Calculated properties

| crystal | symmetry | case | method | result |
|---|---|---|---|---|
| Sc₂AsSe | R-3m | in the Sc₂AsS lattice | TM | density of electronic states g(E) within roughly 0.2 eV on either side of the Fermi level 0.370 states/eV per atom; Fermi velocity averaged over the Fermi surface 6.345 10⁵ m/s |
| Mg₃Zr₂ | R-3m | +2% equibiaxial strain in (0001) | HSE06 hybrid DFT | density of electronic states g(E) within roughly 0.2 eV on either side of the Fermi level 0.363 states/eV per atom; energy difference ΔE with respect to the unstrained lattice 8.365 meV per atom; mean biaxial stress (tension positive) 2.753 GPa |
| HfTaW₄ | Cmmm | in the TiTaW₄ lattice | DFT (PBEsol) | density of electronic states g(E) within roughly 0.2 eV on either side of the Fermi level 0.548 states/eV per atom; direction-averaged ωp 6.615 eV; directionally averaged resistivity–mean free path product 8.811 10⁻¹⁶ Ω m² |
| Pb₂HgSnSe₄ | P2/m | - | DFT (PBEsol) | density of electronic states g(E) within roughly 0.2 eV on either side of the Fermi level 0.163 states/eV per atom; shear modulus (VRH average) 18.52 GPa; VRH-averaged elastic modulus E 50.10 GPa; Poisson's ratio (Voigt–Reuss–Hill average) 0.353; speed of sound (longitudinal, polycrystalline) 3.140 km/s; vt (polycrystal) 1.498 km/s |
| Sr2Au2ZnSi5 | Amm2 | -1% uniaxial strain along [100] | r2SCAN+SOC | density of electronic states g(E) within roughly 0.2 eV on either side of the Fermi level 0.345 states/eV per atom; energy difference ΔE with respect to the unstrained lattice 0.519 meV per atom; uniaxial tensile stress (negative in compression) -0.770 GPa |
| Zr3Cu | P4/mmm | - | r2SCAN meta-GGA | density of electronic states g(E) within roughly 0.2 eV on either side of the Fermi level 0.791 states/eV per atom; direction-averaged ωp 3.446 eV; directionally averaged resistivity–mean free path product 16.64 10⁻¹⁶ Ω m² |
| LuNbSi | P4/nmm | - | PBEsol+SOC | density of electronic states g(E) within roughly 0.2 eV on either side of the Fermi level 0.935 states/eV per atom |
| Sc₂Cu₂Zn | Immm | - | r2SCAN+rVV10 | density of electronic states g(E) within roughly 0.2 eV on either side of the Fermi level 0.752 states/eV per atom |
| Sc4As3S | Cmmm | - | HISS | density of electronic states g(E) within roughly 0.2 eV on either side of the Fermi level 0.197 states/eV per atom; shear modulus (VRH average) 70.17 GPa; VRH-averaged elastic modulus E 170.3 GPa; Poisson's ratio (Voigt–Reuss–Hill average) 0.214; speed of sound (longitudinal, polycrystalline) 6.464 km/s; vt (polycrystal) 3.900 km/s |
| Ba₄Pt | P2/m | - | HSE06 hybrid DFT | density of electronic states g(E) within roughly 0.2 eV on either side of the Fermi level 0.617 states/eV per atom |
| ZrRuZn2 | P4/mmm | - | r2SCAN meta-GGA | density of electronic states g(E) within roughly 0.2 eV on either side of the Fermi level 0.554 states/eV per atom; Fermi velocity averaged over the Fermi surface 5.075 10⁵ m/s; direction-averaged ωp 5.884 eV; Drude plasma frequency for light polarized in the basal plane 6.341 eV; c-axis Drude plasma frequency 4.843 eV; directionally averaged resistivity–mean free path product 9.278 10⁻¹⁶ Ω m² |
| Pt₂NiCuAl₂ | R3m | under +6.75% shear between [1-100] and [11-20] | HSE06 hybrid DFT | density of electronic states g(E) within roughly 0.2 eV on either side of the Fermi level 0.307 states/eV per atom; energy difference ΔE with respect to the unstrained lattice 1.388 meV per atom; tangential stress 0.382 GPa |
| AgCuSn₄ | P4/mmm | - | r2SCAN+D3(BJ) | density of electronic states g(E) within roughly 0.2 eV on either side of the Fermi level 0.438 states/eV per atom |
| TiNbCu₃Al | Amm2 | in the TiNbRu₃Al lattice | r2SCAN+SOC | density of electronic states g(E) within roughly 0.2 eV on either side of the Fermi level 0.803 states/eV per atom |
| TiBC | P6₃/mmc | - | HSE06 hybrid DFT | density of electronic states g(E) within roughly 0.2 eV on either side of the Fermi level 0.402 states/eV per atom |
| Nb₅Hf | C2/m | -0.5% strain applied along the [100] axis | HSE12s+SOC | density of electronic states g(E) within roughly 0.2 eV on either side of the Fermi level 1.163 states/eV per atom; energy difference ΔE with respect to the unstrained lattice 0.085 meV per atom; uniaxial tensile stress (negative in compression) -0.608 GPa |
| ScAg₅Si | P4/mmm | in the ScPt₅Si lattice | r2SCAN+SOC | density of electronic states g(E) within roughly 0.2 eV on either side of the Fermi level 0.519 states/eV per atom |
| CaAg₂P | Cm | - | HSE06 hybrid DFT | density of electronic states g(E) within roughly 0.2 eV on either side of the Fermi level 0.344 states/eV per atom; Fermi velocity averaged over the Fermi surface 5.160 10⁵ m/s |
| Cu₂Zn₄AlSi | P-6m2 | in the Pt₂Zn₄AlSi lattice | r2SCAN meta-GGA | density of electronic states g(E) within roughly 0.2 eV on either side of the Fermi level 0.285 states/eV per atom |
| MgAu₃In₂ | P-3m1 | in the MgRh₃In₂ lattice | DFT-LDA | density of electronic states g(E) within roughly 0.2 eV on either side of the Fermi level 0.280 states/eV per atom |
| RuPdNi₂Ge₂ | P4mm | - | DFT-LDA | density of electronic states g(E) within roughly 0.2 eV on either side of the Fermi level 0.728 states/eV per atom |
| tantalum phosphide (TaP) | Pnma | - | HISS | density of electronic states g(E) within roughly 0.2 eV on either side of the Fermi level 0.258 states/eV per atom |
| Mo₃Ni | Cmmm | - | HSEsol | density of electronic states g(E) within roughly 0.2 eV on either side of the Fermi level 0.634 states/eV per atom; Fermi velocity averaged over the Fermi surface 5.732 10⁵ m/s |
| WSTe | P-3m1 | in the HfSTe lattice | r2SCAN+rVV10 | density of electronic states g(E) within roughly 0.2 eV on either side of the Fermi level 0.493 states/eV per atom |
| Ag2PS3 | Imm2 | - | r2SCAN meta-GGA | density of electronic states g(E) within roughly 0.2 eV on either side of the Fermi level 0.097 states/eV per atom |
| MgIr2Ga | P4/mmm | +1.5% biaxial strain in the (100) plane | HSE06 hybrid DFT | density of electronic states g(E) within roughly 0.2 eV on either side of the Fermi level 0.210 states/eV per atom; Fermi velocity averaged over the Fermi surface 11.10 10⁵ m/s; energy difference ΔE with respect to the unstrained lattice 7.722 meV per atom; mean biaxial stress (tension positive) 5.696 GPa |
| BaCu₂Al | R-3m | - | PBEsol+D3(BJ) | density of electronic states g(E) within roughly 0.2 eV on either side of the Fermi level 0.536 states/eV per atom; Fermi velocity averaged over the Fermi surface 5.426 10⁵ m/s |
| Ti₃MoSi₂ | Cmmm | - | DFT (PBEsol) | density of electronic states g(E) within roughly 0.2 eV on either side of the Fermi level 0.826 states/eV per atom; shear modulus (VRH average) 72.37 GPa; VRH-averaged elastic modulus E 189.8 GPa; direction-averaged ωp 3.582 eV; directionally averaged resistivity–mean free path product 11.52 10⁻¹⁶ Ω m²; Poisson's ratio (Voigt–Reuss–Hill average) 0.311 |
| Pd₂In₃ | P-3m1 | - | rVV10 | density of electronic states g(E) within roughly 0.2 eV on either side of the Fermi level 0.338 states/eV per atom |
| 1T-tantalum diselenide | - | +1% strain applied along the [1-100] axis | rVV10 | density of electronic states g(E) within roughly 0.2 eV on either side of the Fermi level 0.570 states/eV per atom; Fermi velocity averaged over the Fermi surface 4.814 10⁵ m/s; energy difference ΔE with respect to the unstrained lattice 0.874 meV per atom; uniaxial tensile stress (negative in compression) 1.135 GPa |
| ε-titanium monoxide | - | -0.8% equibiaxial strain in (10-10) | MGGAC | density of electronic states g(E) within roughly 0.2 eV on either side of the Fermi level 0.086 states/eV per atom |
| Ir₄NiSi₂ | R-3m | +1.5% equibiaxial strain in (0001) | vdW-DF2 | density of electronic states g(E) within roughly 0.2 eV on either side of the Fermi level 0.605 states/eV per atom |